First-principles data

Q: What does binary-encounter-Bethe (BEB) theory on G0W0 levels//ωB97X-D3(BJ) give for gaseous WF5(OH) (name: pentafluoro(hydroxo)tungsten) (remark: not checked against measurements)?
A: The total electron-impact ionization cross section Q$_{ion}$(15 eV) is 0.0644 Å², the total electron-impact ionization cross section Q$_{ion}$(20 eV) is 1.63 Å², the total electron-impact ionization cross section Q$_{ion}$(30 eV) is 5.22 Å², the total electron-impact ionization cross section Q$_{ion}$(50 eV) is 9.11 Å², the total electron-impact ionization cross section Q$_{ion}$(70 eV) is 10.8 Å² and the total electron-impact ionization cross section Q$_{ion}$(100 eV) is 11.6 Å².

Q: What does binary-encounter-Bethe (BEB) theory on G0W0 levels//ωB97X-D3(BJ) give for gaseous FSO3H (name: fluorosulfonic acid) (remark: not checked against measurements)?
A: The total electron-impact ionization cross section Q$_{ion}$(15 eV) is 0.187 Å², the total electron-impact ionization cross section Q$_{ion}$(20 eV) is 1.33 Å², the total electron-impact ionization cross section Q$_{ion}$(30 eV) is 3.81 Å², the total electron-impact ionization cross section Q$_{ion}$(50 eV) is 6.55 Å², the total electron-impact ionization cross section Q$_{ion}$(70 eV) is 7.66 Å² and the total electron-impact ionization cross section Q$_{ion}$(100 eV) is 8.09 Å².